DFT results

Compound; Space group; Functional; SOC-corrected cohesive energy [eV per atom]
PtNa₂S₃; C2/m, #12; r2SCAN meta-GGA; 3.57
TaRbSi₃O₉; P6̄c2, #188; r2SCAN meta-GGA; 6.43
ordered Rb₀.₅K₁.₅OsO₃; P3̄, #147; r2SCAN meta-GGA; 4.42
Ni₉Zr₂Hf; P4/mmm, #123; r2SCAN meta-GGA; 5.28
C₁₆H₂₈N₂O₁₀PtS₄; P1̄, #2; r²SCAN+rVV10; 4.49
C₈H₂₀Cl₂N₂O₃Pt; P1̄, #2; r²SCAN+rVV10; 4.13
Ta₂Mg₂CuO₈; C2/c, #15; r2SCAN meta-GGA; 6.16
HfFeRbS₃; P1̄, #2; r2SCAN meta-GGA; 4.79
HfMnLiS₄; Imma, #74; r2SCAN meta-GGA; 4.65
cubic HfCaF₆; -; r2SCAN meta-GGA; 5.81
C₂₂H₃₈Cl₂O₈P₂Pt; P1̄, #2; r²SCAN+rVV10; 4.42
NaPtAlO4; Imma; r2SCAN meta-GGA; 4.93